Simulation summary

Q: What does r2SCAN with spin–orbit coupling give for SrMgGe (space group Pnma) (remark: The undoped crystal's own electrons and holes change the coefficient by 10 μV/K or more up to 10¹⁹ per cm³ at 600 K and up to 10²⁰ at 900 K, and the second set's often at heavier doping and lower temperature too. Those values, of which some even have their sign reversed, hang on the gap, and on giving electrons and holes the same relaxation time. r2SCAN usually makes a gap too narrow. HSE06 gives these bands a gap of 0.35 eV)?
A: The undoped conductivity σ along lattice vector c divided by scattering time τ at 300 K is 0.0045 ×10¹⁸ per Ω m s, the undoped conductivity σ along lattice vector c divided by scattering time τ at 600 K is 0.23 ×10¹⁸ per Ω m s and the undoped conductivity σ along lattice vector c divided by scattering time τ at 900 K is 1.3 ×10¹⁸ per Ω m s.

Task: estimate the HSE06 with spin–orbit coupling result for MgHg2Cd2Se5 (space group I-4m2).
Answer: intrinsic σ/τ at 600 K 0.00083 ×10¹⁸ per Ω m s and intrinsic σ/τ at 900 K 0.025 ×10¹⁸ per Ω m s

Q: What does HSE06 with spin–orbit coupling give for Ba3Sr3As4P2 (space group P-62m)?
A: The undoped electrical conductivity over relaxation time along the a axis at 600 K is 0.00037 ×10¹⁸ per Ω m s, the undoped electrical conductivity over relaxation time along the a axis at 900 K is 0.011 ×10¹⁸ per Ω m s, the undoped conductivity σ along lattice vector c divided by scattering time τ at 600 K is 0.0022 ×10¹⁸ per Ω m s and the undoped conductivity σ along lattice vector c divided by scattering time τ at 900 K is 0.077 ×10¹⁸ per Ω m s.

Task: estimate the r2SCAN with spin–orbit coupling result for YAgTe2 (space group P-421m) (remark: The undoped crystal's own electrons and holes change the coefficient by 10 μV/K or more up to 10¹⁸ per cm³ at 900 K, and the second set's often at heavier doping and lower temperature too. Those values hang on the gap, and on giving electrons and holes the same relaxation time. r2SCAN usually makes a gap too narrow. HSE06 gives these bands a gap of 1.38 eV).
Answer: undoped electrical conductivity over relaxation time along the a axis at 600 K 0.00014 ×10¹⁸ per Ω m s, undoped electrical conductivity over relaxation time along the a axis at 900 K 0.0089 ×10¹⁸ per Ω m s, undoped conductivity σ along lattice vector c divided by scattering time τ at 600 K 0.00020 ×10¹⁸ per Ω m s and undoped conductivity σ along lattice vector c divided by scattering time τ at 900 K 0.014 ×10¹⁸ per Ω m s

Q: What does r2SCAN with spin–orbit coupling give for Sr3Bi2 (tristrontium dibismuthide) (space group R-3) (remark: The undoped crystal's own electrons and holes change the coefficient by 10 μV/K or more up to 10¹⁸ per cm³ at 300 K, up to 10¹⁹ at 600 K and up to 10¹⁹ at 900 K, and the second set's often at heavier doping and lower temperature too. Those values hang on the gap, and on giving electrons and holes the same relaxation time. r2SCAN usually makes a gap too narrow. HSE06 gives these bands a gap of 0.25 eV)?
A: The intrinsic σ/τ at 300 K is 0.053 ×10¹⁸ per Ω m s, the intrinsic σ/τ at 600 K is 0.63 ×10¹⁸ per Ω m s and the intrinsic σ/τ at 900 K is 1.8 ×10¹⁸ per Ω m s.

Task: estimate the HSE06 with spin–orbit coupling result for Ag2CdGeS4 (space group I-42m).
Answer: undoped electrical conductivity over relaxation time along the a axis at 900 K 0.00031 ×10¹⁸ per Ω m s and undoped conductivity σ along lattice vector c divided by scattering time τ at 900 K 0.00027 ×10¹⁸ per Ω m s

Q: What does HSE06 with spin–orbit coupling give for Cu2InGaTe4 (space group I-42m)?
A: The undoped electrical conductivity over relaxation time along the a axis at 300 K is 8.7e-06 ×10¹⁸ per Ω m s, the undoped electrical conductivity over relaxation time along the a axis at 600 K is 0.011 ×10¹⁸ per Ω m s, the undoped electrical conductivity over relaxation time along the a axis at 900 K is 0.16 ×10¹⁸ per Ω m s, the undoped conductivity σ along lattice vector c divided by scattering time τ at 300 K is 8.6e-06 ×10¹⁸ per Ω m s, the undoped conductivity σ along lattice vector c divided by scattering time τ at 600 K is 0.010 ×10¹⁸ per Ω m s and the undoped conductivity σ along lattice vector c divided by scattering time τ at 900 K is 0.14 ×10¹⁸ per Ω m s.

Q: What does r2SCAN with spin–orbit coupling give for PdSe2 (palladium diselenide) (space group C2/c) (remark: The undoped crystal's own electrons and holes change the coefficient by 10 μV/K or more up to 10¹⁹ per cm³ at 300 K, up to 10²⁰ at 600 K and up to 10²¹ at 900 K, and the second set's often at heavier doping and lower temperature too. Those values, of which some even have their sign reversed, hang on the gap, and on giving electrons and holes the same relaxation time. r2SCAN usually makes a gap too narrow. HSE06 gives these bands a gap of 0.71 eV)?
A: The undoped electrical conductivity over relaxation time along the best-conducting direction at 300 K is 0.85 ×10¹⁸ per Ω m s, the undoped electrical conductivity over relaxation time along the best-conducting direction at 600 K is 9.4 ×10¹⁸ per Ω m s, the undoped electrical conductivity over relaxation time along the best-conducting direction at 900 K is 25 ×10¹⁸ per Ω m s, the intrinsic conductivity per relaxation time σ/τ at 300 K along the second most conductive axis is 0.42 ×10¹⁸ per Ω m s, the intrinsic conductivity per relaxation time σ/τ at 600 K along the second most conductive axis is 4.9 ×10¹⁸ per Ω m s and the intrinsic conductivity per relaxation time σ/τ at 900 K along the second most conductive axis is 14 ×10¹⁸ per Ω m s.

Task: estimate the r2SCAN with spin–orbit coupling result for Ca3PbH2 (space group Cmcm) (remark: The undoped crystal's own electrons and holes change the coefficient by 10 μV/K or more up to 10¹⁸ per cm³ at 300 K, up to 10¹⁹ at 600 K and up to 10²⁰ at 900 K, and the second set's often at heavier doping and lower temperature too. Those values, of which some even have their sign reversed, hang on the gap, and on giving electrons and holes the same relaxation time. r2SCAN usually makes a gap too narrow. HSE06 gives these bands a gap of 0.26 eV).
Answer: undoped electrical conductivity over relaxation time along the a axis at 300 K 0.082 ×10¹⁸ per Ω m s, undoped electrical conductivity over relaxation time along the a axis at 600 K 0.78 ×10¹⁸ per Ω m s, undoped electrical conductivity over relaxation time along the a axis at 900 K 1.9 ×10¹⁸ per Ω m s, undoped electrical conductivity over relaxation time along the b axis at 300 K 0.030 ×10¹⁸ per Ω m s, undoped electrical conductivity over relaxation time along the b axis at 600 K 0.36 ×10¹⁸ per Ω m s and undoped electrical conductivity over relaxation time along the b axis at 900 K 1.2 ×10¹⁸ per Ω m s

Q: What does HSE06 with spin–orbit coupling give for Ag3AsO4 (space group C2/c)?
A: The intrinsic σ/τ at 900 K is 0.0034 ×10¹⁸ per Ω m s.

Q: What does r2SCAN with spin–orbit coupling give for B20 CoSi (space group P213) (remark: The undoped crystal's own electrons and holes change the coefficient by 10 μV/K or more up to 10²¹ per cm³ at 300 K, up to 10²¹ at 600 K and up to 10²¹ at 900 K, and the second set's often at heavier doping and lower temperature too. Those values, of which some even have their sign reversed, hang on the overlap, and on giving electrons and holes the same relaxation time. HSE06 gives these bands no gap)?
A: The intrinsic σ/τ at 300 K is 15 ×10¹⁸ per Ω m s, the intrinsic σ/τ at 600 K is 23 ×10¹⁸ per Ω m s and the intrinsic σ/τ at 900 K is 34 ×10¹⁸ per Ω m s.

Task: estimate the r2SCAN with spin–orbit coupling result for Ag2CuPS4 (space group I-4).
Answer: intrinsic σ/τ at 900 K 0.0011 ×10¹⁸ per Ω m s

Task: estimate the r2SCAN with spin–orbit coupling result for LaBi5O9 (space group Cm) (remark: The undoped crystal's own electrons and holes change the coefficient by 10 μV/K or more up to 10¹⁸ per cm³ at 900 K, and the second set's often at heavier doping and lower temperature too. Those values hang on the gap, and on giving electrons and holes the same relaxation time. r2SCAN usually makes a gap too narrow. HSE06 gives these bands a gap of 2.06 eV).
Answer: undoped electrical conductivity over relaxation time along the best-conducting direction at 900 K 0.0020 ×10¹⁸ per Ω m s, intrinsic conductivity per relaxation time σ/τ at 900 K along the second most conductive axis 0.0012 ×10¹⁸ per Ω m s and σ_3/τ (undoped, 900 K) 6.5e-05 ×10¹⁸ per Ω m s

Q: What does r2SCAN with spin–orbit coupling give for BaCaZnP2 (space group Cmc2_1) (remark: The undoped crystal's own electrons and holes change the coefficient by 10 μV/K or more up to 10¹⁸ per cm³ at 900 K, and the second set's often at heavier doping and lower temperature too. Those values hang on the gap, and on giving electrons and holes the same relaxation time. r2SCAN usually makes a gap too narrow. HSE06 gives these bands a gap of 1.18 eV)?
A: The undoped electrical conductivity over relaxation time along the a axis at 600 K is 0.0021 ×10¹⁸ per Ω m s, the undoped electrical conductivity over relaxation time along the a axis at 900 K is 0.066 ×10¹⁸ per Ω m s, the undoped electrical conductivity over relaxation time along the b axis at 600 K is 0.00040 ×10¹⁸ per Ω m s, the undoped electrical conductivity over relaxation time along the b axis at 900 K is 0.012 ×10¹⁸ per Ω m s, the undoped conductivity σ along lattice vector c divided by scattering time τ at 600 K is 0.0012 ×10¹⁸ per Ω m s and the undoped conductivity σ along lattice vector c divided by scattering time τ at 900 K is 0.034 ×10¹⁸ per Ω m s.

Q: What does r2SCAN with spin–orbit coupling give for ErS2 (space group P4/nmm) (remark: The undoped crystal's own electrons and holes change the coefficient by 10 μV/K or more up to 10²⁰ per cm³ at 300 K, up to 10²¹ at 600 K and up to 10²¹ at 900 K, and the second set's often at heavier doping and lower temperature too. Those values hang on the overlap, and on giving electrons and holes the same relaxation time. r2SCAN can close a real gap)?
A: The intrinsic σ/τ at 300 K is 630 ×10¹⁸ per Ω m s, the intrinsic σ/τ at 600 K is 630 ×10¹⁸ per Ω m s and the intrinsic σ/τ at 900 K is 630 ×10¹⁸ per Ω m s.

Q: What does r2SCAN with spin–orbit coupling give for SmAgPb (space group P6_3mc) (remark: The undoped crystal's own electrons and holes change the coefficient by 10 μV/K or more up to 10²⁰ per cm³ at 300 K, up to 10²⁰ at 600 K and up to 10²¹ at 900 K, and the second set's often at heavier doping and lower temperature too. Those values, of which some even have their sign reversed, hang on the overlap, and on giving electrons and holes the same relaxation time. r2SCAN can close a real gap. In the DFT code and without spin-orbit coupling, HSE06 gives these bands no gap)?
A: The undoped electrical conductivity over relaxation time along the a axis at 300 K is 63 ×10¹⁸ per Ω m s, the undoped electrical conductivity over relaxation time along the a axis at 600 K is 62 ×10¹⁸ per Ω m s, the undoped electrical conductivity over relaxation time along the a axis at 900 K is 63 ×10¹⁸ per Ω m s, the undoped conductivity σ along lattice vector c divided by scattering time τ at 300 K is 24 ×10¹⁸ per Ω m s, the undoped conductivity σ along lattice vector c divided by scattering time τ at 600 K is 26 ×10¹⁸ per Ω m s and the undoped conductivity σ along lattice vector c divided by scattering time τ at 900 K is 29 ×10¹⁸ per Ω m s.